First-principles data

[r2SCAN] GeO₈Zr₃ (space group No. 47): formation energy = -3.03 eV per atom
[PBE] PbGe2C3 (space group P3m1): formation energy = 0.91 eV per atom
[PBE] HfSnO₄ (hafnium tin oxide) (space group No. 88): formation energy = -2.44 eV per atom
[rev-vdW-DF2] InGaO₂ (indium gallium oxide) (space group No. 33): formation energy = -1.48 eV per atom
[PBEsol] BrSb₃Se₄ (space group No. 12): formation energy = -0.36 eV per atom
[r2SCAN+rVV10] TaTiO₄ (tantalum titanium oxide) (space group No. 65) (remark: doubtful: it includes the strain energy of another functional's geometry): formation energy = -3.19 eV per atom
[PBE] InGa₂AlO₆ (indium gallium aluminum oxide) (space group No. 8): formation energy = -1.94 eV per atom
[SCAN] GeIr₃Si₂Ti₃ (space group No. 189) (remark: doubtful: it includes the strain energy of another functional's geometry): formation energy = -1.01 eV per atom
[PBEsol] GeO₇Sc₂Si (space group No. 12), C2/m configuration, 0% heteroatomic pairs: formation energy = -2.95 eV per atom
[PBE] ZrTi₂VSi₄ (zirconium titanium vanadium silicide) (space group No. 47): formation energy = -0.44 eV per atom
[LDA] HfNbB₄ (hafnium niobium boride) (space group No. 191): formation energy = -0.95 eV per atom
[PBE] Ru-Ir compound Ru₃Ir (space group No. 187): formation energy = -0.03 eV per atom
[PBEsol] PdNiGeSi (space group Pmn21) (remark: doubtful: it includes the strain energy of another functional's geometry): formation energy = -0.47 eV per atom
[MACE-MPA-0 (machine-learned potential)] AuO2 (space group P42/mnm) (remark: doubtful: it includes the strain energy of another functional's geometry): formation energy = -0.02 eV per atom
[PBEsol] Ta-Al compound TaAl₃ (space group No. 221) (remark: doubtful: it includes the strain energy of another functional's geometry): formation energy = -0.15 eV per atom [experiment: TaAl3 (I4/mmm): formation enthalpy -0.283 eV/atom (298 K)]
[SevenNet-l3i5 (machine-learned potential)] Bi₂Li₃PS₆ (space group No. 164): formation energy = -0.58 eV per atom